Computed values

scalar-relativistic r2SCAN predicts that the isolated neutral Ga–Mo diatomic system (lowest electronic state found, spin-unrestricted) has an expectation value of the S² operator with the atoms 2.2 Å apart of 9.02 and an expectation value of the S² operator with the atoms 2.4 Å apart of 9.19.
HISS gives O vacancy with added Cl near the amorphous HfO<sub>2</sub>/amorphous InGaZn<sub>4</sub>O<sub>7</sub> interface (0.2 Å into the amorphous HfO2 from interface 1) (remark: one site in one model; shallow levels aren't counted) an only stable charge state within the gap of amorphous InGaZn<sub>4</sub>O<sub>7</sub> of 1 e.
PBEsol ΔSCF on r2SCAN+rVV10 geometries predicts that a surface O atom (bonded to 3 Hf; 3.9 Å below the adsorbate-free surface's top heavy atom) beside intact adsorbed AlMe3 on amorphous HfO<sub>2</sub> with 6.7 OH groups/nm² (coverage 0.84 per nm²) (remark: its lab check passed, but had no case like this; one small patch, and a learned potential made the glass; a bond of the surface opens) has an O 1s BE (vs. E<sub>vac</sub> of the adsorbate-free surface, one-point calibration to experiment) of 534.42 eV and an O 1s BE shift from the substrate signal of -0.09 eV.
r2SCAN+rVV10 predicts that Hf-substituted wurtzite AlN (cation-site fraction 18.8%) with compensating cation vacancies (cation-site fraction 6.25%) (stress-free, one quasi-random Al36Hf9N48 cell) has a cell volume normalized per cation site of 22.17 Å3, a c/a ratio of 1.536 and a mean wurtzite u value of 0.3997.
r2SCAN predicts that the N<sub>O</sub>–V<sub>In</sub> pair in bixbyite In<sub>2</sub>O<sub>3</sub> (#206) (charge +2, on the In site with 6 O at 2.13 to 2.23 Å, atom: O with 1 N at 1.26 Å and 1 In at 2.39 Å, 1.3 Å from the defect) has a ground-state Bader charge of O of -0.71 e and a defect-induced change in the Bader charge on oxygen of 0.58 e.
PBEsol ΔSCF on r2SCAN+rVV10 geometries predicts that a Si atom (bonded to 3 H and N; one of 3 alike) of intact adsorbed trisilylamine on dehydrated amorphous SiO<sub>2</sub> surface exposing strained silicon atoms and bearing 1.4 free OH groups per square nanometer (coverage 0.69 per nm²) (remark: its lab check passed, but had no case like this; one small patch, and a learned potential made the glass; the surface is metastable, as it has a lower form; at best metastable, as a reacted form is lower) has a Si 2p3/2 BE (vs. E<sub>vac</sub> of the adsorbate-free surface, one-point calibration to experiment) of 107.65 eV and a Si 2p3/2 BE shift from the substrate signal of -0.92 eV.
ωB97X-D3(BJ) gives gaseous CoHCl2 (name: dichlorohydridocobalt) a harm. freq. (mode 1/6, ascending) of 102 cm^-1, a harm. freq. (mode 2/6, ascending) of 124 cm^-1, a harm. freq. (mode 3/6, ascending) of 359 cm^-1, a harm. freq. (mode 4/6, ascending) of 440 cm^-1, a harm. freq. (mode 5/6, ascending) of 523 cm^-1 and a harm. freq. (mode 6/6, ascending) of 1991 cm^-1.
LC-ωPBE-D3(BJ)/SMD//B3LYP-D4 gives the aqueous cleavage of the Si-P bond of SiH2(OH)-PH2 (a cluster model of phosphorus-doped silicon) by OH⁻ (3 further explicit waters, etchant at 1 mol/L, associative path) (remark: this method missed its lab check) a free energy of the pre-reaction complex with respect to the isolated reactants at 25 °C of -6.8 kJ mol⁻¹, a ΔG‡(TS1) vs. separated reactants (Si–O formation, 25 °C) of 50.2 kJ mol⁻¹, a G(first intermediate, adduct) − G(separated reactants) at 25 °C of 11.2 kJ mol⁻¹, a ΔG‡(TS2) with respect to the separated reactants for Si–P bond scission at 25 °C of 20.0 kJ mol⁻¹, a ΔG(separated reactants → Int2) at 25 °C, with the bond cleaved and a new substituent on the central atom of -14.1 kJ mol⁻¹ and a free energy of the third activated complex (H transfer) relative to the sum of the individual reactant free energies at 25 °C of -6.8 kJ mol⁻¹.
HSE06 predicts that extra H atom at an interstitial site near the amorphous Al<sub>2</sub>O<sub>3</sub>/amorphous In<sub>3</sub>GaZn<sub>2</sub>O<sub>8</sub> interface (0.5 Å into the amorphous Al2O3 from interface 2, bonded to 1 O at charge +1, bonded to 1 In + 1 Zn at charge -1) (remark: one site in one model) has a net magnetic moment (spin only) in charge state 0 of 1 μB, an intrinsic atomic orbital (IAO) partial charge of H in charge state 0 of 0.03 e and a Hirshfeld spin population of the most spin-polarized atom, H, charge state 0 of 0.34 μB.
optB88-vdW//rev-vdW-DF2 predicts that the reaction Ti(cyclo[CCHCHCHCHCH])(C6H6)* → Ti(C6H6)* + cyclo[CCHCHCHCHCH]* on N/Ti-terminated TiN(100) (remark: the same calculation in rev-vdW-DF2 missed its lab check) has a transition-state energy relative to the adsorbed reactant of 1.31 eV.
ωB97X-D3(BJ) predicts that gaseous HCOF⁺ (doublet, cation of: formyl fluoride) has a Hirshfeld charge on C of 0.44 e, a Hirshfeld charge on O of 0.22 e, a Hirshfeld charge on H of 0.20 e, a Hirshfeld charge on F of 0.13 e, a Hirshfeld atomic spin population of carbon of 0.05 and a Hirshfeld atomic spin population of oxygen of 0.87.
PBE0-D3(BJ)//ωB97X-D3(BJ) predicts that the gas-phase dissociative ionization e⁻ + Si(vinyl)Cl3 → SiCl3⁺ + C2H3 + 2 e⁻ (remark: not checked against measurements) has a reaction threshold energy from thermochemistry at 0 K of 12.08 eV.